1. zirconium germanate (ZrGeO₄) [I4₁/amd, no. 141], (1 0 1) face, Zr-terminated, with 2 O beneath, from the bulk band edges: r2SCAN IP 6.69 eV